Calculated properties

Q: What does PBE give for ordered NbAs0.25P0.75 [C2, No. 5]?
A: The electronic DOS in a window of about ±0.4 eV centered on the Fermi energy is 0.282 states/eV per atom.